Computed values

[DFT-r2SCAN] monoclinic Li2ZnScInSe4S [Cm]: average distance from In to its 4 nearest neighbors = 2.601 Å, average distance from Sc to its 4 nearest neighbors = 2.536 Å
[DFT-r2SCAN] triclinic ordered Al0.5In1.5SSe2 [P1]: average distance from In to its 4 nearest neighbors = 2.577 Å
[DFT-r2SCAN] Cu2In2S3Te [C2]: average distance from In to its 4 nearest neighbors = 2.578 Å
[r²SCAN+D3(BJ)] triclinic ordered In0.75Ga0.25SeI [P1]: average distance from In to its 4 nearest neighbors = 2.661 Å